Calculated properties

1. Al2PAs (P-4m2, No. 115), +3.6% [100]/[001] shear strain: DFT (PBEsol) calculated direct band gap 1.207 eV
2. TaCu3Se3S (R3m, No. 160), (11-20)-plane biaxial strain: +0.5%: DFT (PBEsol) energy relative to the unstrained structure 0.188 meV per atom, average in-plane normal stress (+ tensile, − compressive) 0.398 GPa
3. Mo4SSe7 (P3m1): PBE+D3(BJ) hole conductivity effective mass (directional harmonic mean) 1.084 m₀
4. CdAu2GeSe4 (I-42m, No. 121): DFT (PBE) (remark: without LO-TO splitting) top zone-centre optical mode 230 cm^-1
5. Hg5STe4 (Cm, No. 8), in the Cd5STe4 lattice: DFT (PBE) (remark: doubtful) electronic density of states near the Fermi level (within about 0.2 eV) 0.055 states/eV per atom
6. RuSi (Fm-3m, No. 225): DFT (PBEsol) (remark: doubtful: it includes the strain energy of another functional's geometry) ΔE relative to P213 687.8 meV per atom
7. cubic perovskite SnKI3 (Pm-3m, No. 221), at 1.5 GPa: DFT (PBE) atomic volume 45 A^3/atom
8. ZnK4As2 (R-3m, No. 166): DFT (PBEsol) (remark: doubtful) hole conductivity effective mass (directional harmonic mean) 2.130 m₀